Calculated properties

compound & space group & case & theory & remark & formation energy with Fermi level in mid gap [eV] \\
\hline
silver pyrotungstate (Ag$_2$W$_2$O$_7$) & #2 & Ag$_{i}$ defect, in equilibrium with the phases into which the crystal would decompose & r2SCAN with HSE06 band edges & further charges may be stable & 0.91 \\